First-principles data

Y6Ir2Te3Se [C2/m, #12] / r2SCAN+rVV10 / reflectivity (450 nm): 39 % / reflectivity (550 nm): 33 % / reflectivity (633 nm): 28 % / reflectivity (650 nm): 28 %
Sr2Pt4GeSi3 [P-4m2, #115] / DFT (r2SCAN) / reflectivity (450 nm): 49 % / reflectivity (550 nm): 61 % / reflectivity (633 nm): 69 % / reflectivity (650 nm): 69 %
ZrCoGa5 [P4/mmm, #123] / DFT (r2SCAN) / reflectivity (450 nm): 53 % / reflectivity (550 nm): 47 % / reflectivity (633 nm): 50 % / reflectivity (650 nm): 52 %
LaPd2Al3 [Cmcm] / DFT (r2SCAN) / reflectivity (450 nm): 48 % / reflectivity (550 nm): 55 % / reflectivity (633 nm): 54 % / reflectivity (650 nm): 53 %